DFT results

pyrochlore lanthanum hafnium oxide(110) surface | r2SCAN | surface energy: 1.4 J/m²
orthorhombic nickel(II) sulfate (Cmcm) | HSE06 | computed band gap: 5.0 eV